Computed values

VZr2Hf2S10 (C2/m), substitutional Ga on the Zr site (Ga_Zr), 1 in every 4 substituted by r2SCAN+D3(BJ) → lattice constant a 22.02 Å, lattice constant b 3.590 Å, lattice constant c 8.566 Å, mean distance from the doped site to its 6 nearest neighbours 2.634 Å, change in volume per atom 0.784 %
Na2TlPS4 (I-42m), (100) surface, 10.6 Å film by LDA → electron affinity 3.3 eV
Mo3S2Se4 (Cm) by MACE-MPA-0+D3(BJ) (machine-learned potential) → formation energy -0.8 eV/atom
ordered In0.6Al0.2Ga0.2P (Pm) by GFN1-xTB (tight binding) → volume 24 Å³/atom
AlRhRuNb (P4mm) by GGA-PBEsol → lowest optical phonon at the zone centre (negative if imaginary) 134.4 cm⁻¹
NiPd2CoFe4 (P4/mmm) by GGA-PBEsol → net magnetic moment 1.7 μB/atom
ordered BeHg0.5Zn0.5S2 (Cm), (010) face, film 9.2 angstroms in thickness by HSEsol → theoretical band gap 3.1 eV
ordered In2BiSe0.75S0.25 (C222) by HISS → theoretical band gap 0.0 eV
Ir3MoHf4 (Fmmm) by PBEsol+DMFT → largest lasting moment of a d shell in the paramagnet 0.026 μB, largest instantaneous moment of a d shell 1.625 μB, mass enhancement of the quasiparticles 1.009
HfSc2SiO7 (Cm), neutral O vacancy (V_O) (site 2 of 5), 44-atom cell, chemical potentials of the pure elements by SevenNet-0 (machine-learned potential) → formation energy 6.8 eV
ordered Mg1.5Cd0.5SnO4 (Imm2), substitutional N on the O site (N_O) (next to 1 Cd, 2 Mg and 1 Sn), 1 in every 16 substituted by EV93 → net spin moment of the cell 0.998 μB, largest spin moment on one atom 0.543 μB
V2WNb3C6 (Pm), neutral Nb vacancy (Vac_Nb) (site 2 of 3), 24-atom cell, chemical potentials of the pure elements by r²SCAN → formation energy 4.0 eV
InRu2Ta (Fm-3m) by r²SCAN → density of states within about 0.2 eV of the Fermi level 0.130 states/eV per atom
HgO (P3221), Mn substituting for Hg, 1 in 12 by r2SCAN+rVV10 → lattice constant a 3.482 Å, lattice constant c 8.661 Å, mean distance from the doped site to its 2 nearest neighbours 1.939 Å, change in volume per atom -3.939 %
V2Cu2MgO8 (C2/m), substitutional P on the O site (P_O) (next to 2 Cu and 1 V), 1 in every 16 substituted by GGA-PBEsol (remark: not the ground state) → density of states within about 0.4 eV of the Fermi level 0.197 states/eV per atom, spin polarisation near the Fermi level -37.89 %, net spin moment of the cell 1 μB, largest spin moment on one atom 0.329 μB
NaGeP (R3m), Ca substituting for Na, 1 in 16 by r²SCAN → lattice constant a 3.645 Å, mean distance from the doped site to its 14 nearest neighbours 3.382 Å, change in volume per atom -0.066 %
NbNiAs (Pnma), (001) surface, 10.8 Å film by r²SCAN → density of states within about 0.2 eV of the Fermi level 0.531 states/eV per atom
CaSrSiO4 (P21/m), substitutional Sb on the Si site (Sb_Si), 1 in every 4 substituted by revTPSS → net spin moment of the cell 1 μB, largest spin moment on one atom 0.200 μB
TaSi2C3 (Cm), substitutional W on the Ta site (W_Ta) (site 2 of 2), 1 in every 6 substituted by r²SCAN → density of states within about 0.4 eV of the Fermi level 0.230 states/eV per atom
Mg4HfZrFe2Rh8 (I4/mmm) by SevenNet-l3i5 (machine-learned potential) → volume 15 Å³/atom
Sn2Cu2PtNiSc2 (P-4m2) by LAK (remark: doubtful: the cell and its end members may not have kept one structure) → energy of mixing from ScPtCuSn and ScNiCuSn in the F-43m structure 0.957 meV/atom
Bi3SbSTe5 (Cm), neutral Cu interstitial, 30-atom cell, from the pure elements by LDA → formation energy 1.1 eV
GaAl4P2Sb3 (Imm2), neutral Sb vacancy (next to 4 Al), 30-atom cell by SCAN+rVV10 → net spin moment of the cell 1 μB, largest spin moment on one atom 0.127 μB
NaAlH4 (I41/a), (101) surface, 4.5 Å film by r²SCAN → theoretical smallest direct gap 5.485 eV
LaGe3 (R-3m), neutral La vacancy (V_La) (site 2 of 2), periodic cell with 48 atoms by WC → density of states within about 0.4 eV of the Fermi level 0.445 states/eV per atom
Mg6Hg4SeSTe8 (Pm) by WC (remark: doubtful: it includes the strain energy of another functional's geometry) → formation energy -0.6 eV/atom
Co2CsS2 (I4/mmm), (101) face, film 3.6 angstroms in thickness by CHGNet 0.3.0 (machine-learned potential) → surface energy 0.3 J/m2
Au2Rb4O (C2/m), neutral Rb vacancy (V_Rb) (16-fold site), 35-atom cell, chemical potentials of the pure elements by r²SCAN → formation energy 2.0 eV
ordered LaGa0.8Al0.2 (P4/mmm), neutral Ga vacancy (V_Ga) (site 1 of 2), periodic cell with 40 atoms by HSE → density of states within about 0.4 eV of the Fermi level 0.480 states/eV per atom
L12 Pt3Mg, neutral Mg vacancy (V_Mg), periodic cell with 32 atoms by r²SCAN → mean outward shift of the defect site's first shell of neighbours -0.043 Å, largest shift of a host atom 0.043 Å
TlAsS2 (P-1), 2D sheet, 1 monolayer by r2SCAN+rVV10 → theoretical smallest direct gap 1.725 eV; vs lab value: bulk TlAsS2 (lorandite, P21/c): band gap 1.8 eV
CeO (Fm-3m), (001) surface, 14.8 Å film by HSE → density of states within about 0.2 eV of the Fermi level 0.526 states/eV per atom